Simulation summary

CdSe [F-43m], twin lamella three spacings thick on (111), both faces together; HSE06 on r2SCAN geometries; electron potential energy discontinuity at the fault, positive if higher on the cation-face side: 0.056 eV
SiC (carborundum) [P6₃mc], single Shockley fault with Zhdanov notation (3,1) on (0001), 4H stacking, Zhdanov indices ordered towards the Si face, biaxial ε∥ = −2%, negative for compression; PBEsol on r2SCAN geometries; electron potential energy discontinuity at the fault, positive if higher on the cation-face side: 0.002 eV
BeO (beryllium monoxide) [P6₃mc], embedded four-layer slab with cubic stacking on (0001), for the pair of bounding faces; HSE06 on r2SCAN geometries; electron potential energy discontinuity at the fault, positive if higher on the cation-face side: -0.530 eV
AlSb [F-43m], intrinsic stacking fault on (111), under 3% tensile strain along the plane's normal, counting the work against that constant stress; LDA on r2SCAN geometries; electron potential energy discontinuity at the fault, positive if higher on the cation-face side: 0.003 eV
BN (boron nitride) [F-43m], intrinsic SF on (111); PBEsol on r2SCAN geometries; electron potential energy discontinuity at the fault, positive if higher on the cation-face side: 0.082 eV
InN [P63mc], inclusion of four cubically stacked layers on (0001), both faces together; PBEsol on r2SCAN geometries; electron potential energy discontinuity at the fault, positive if higher on the cation-face side: -0.329 eV
GaAs (gallium monoarsenide) [P6₃mc], (0001) I2 intrinsic stacking fault; LDA on r2SCAN geometries; electron potential energy discontinuity at the fault, positive if higher on the cation-face side: 0.006 eV
BAs [F-43m], intrinsic stacking fault on (111), under 3% compressive strain along the plane's normal, counting the work against that constant stress; PBEsol on r2SCAN geometries; electron potential energy discontinuity at the fault, positive if higher on the cation-face side: -0.084 eV
GaSb (gallium(III) antimonide) [F-43m], hexagonal stacking band of 4 layers on (111), for the pair of bounding faces; PBEsol on r2SCAN geometries; electron potential energy discontinuity at the fault, positive if higher on the cation-face side: -0.037 eV
CdS (cadmium monosulfide) [P6₃mc], (0001) I2 intrinsic stacking fault, ε⊥ = +3% (tension positive), energies as enthalpies at the resulting constant normal stress; PBEsol on r2SCAN geometries; electron potential energy discontinuity at the fault, positive if higher on the cation-face side: -0.049 eV
GaN (gallium mononitride) [P6₃mc], (0001) I2 intrinsic stacking fault, ε⊥ = +3% (tension positive), energies as enthalpies at the resulting constant normal stress; LDA on r2SCAN geometries; electron potential energy discontinuity at the fault, positive if higher on the cation-face side: -0.120 eV
AlN (aluminium nitride) [F-43m], intrinsic SF on (111); PBEsol on r2SCAN geometries; electron potential energy discontinuity at the fault, positive if higher on the cation-face side: 0.476 eV